Calculated properties

compound, space group, case, measured, functional, remark, result
AlCuNi, "P3m1, No. 156", -, -, EAM (force field), doubtful: it relaxed to a cell whose proportions differ from the given one's by over 8%, lowest optical-branch frequency at the BZ center (negative for an imaginary mode) 83.77 cm⁻¹
anatase titanium dioxide, "I41/amd, No. 141", (001) plane strained biaxially by +2%, "unstrained TiO2 (anatase, I41/amd): electronic permittivity 6.25 (at 600 nm), refractive index 2.52 (mean index), size of the birefringence 0.07 (single crystal, at 589 nm)", r2SCAN+D3(BJ), -, lowest optical-branch frequency at the BZ center (negative for an imaginary mode) 100.3 cm⁻¹; mean electronic dielectric constant ε∞ 6.061; directionally averaged long-wavelength refractive index 2.462; linear birefringence (e-ray index minus o-ray index) -0.067
CrFePd6, I4mm, -, -, SevenNet-0 (machine-learned potential), -, lowest optical-branch frequency at the BZ center (negative for an imaginary mode) 71.32 cm⁻¹
Zn2TeS, "P-4m2, No. 115", -, -, PBEsol, -, lowest optical-branch frequency at the BZ center (negative for an imaginary mode) 67.39 cm⁻¹